Calculated properties

formula  space group  case  method  remark  calculated widest band gap in the vicinity of the Fermi level [eV]
ordered W0.75Mo0.25S0.75Se1.25  Pm  neutral selenium on the tungsten site (Se_W) (next to 2 S and 4 Se), supercell size: 24 atoms  PBE0  doubtful  0.721